First-principles data

We ran HSE06 on r2SCAN+rVV10 geometries on non-polar orthorhombic (Pbcn) ZrO2 with Se on 6.25% of the anion sites (no applied stress or strain, modeled with a Zr32O60Se4 cell) (remark: not checked against measurements) and found that its highest filled level relative to the polar Pca21 phase's (aligned at the anions) is -0.25 eV and its lowest empty level relative to the polar Pca21 phase's (aligned at the anions) is 0.24 eV.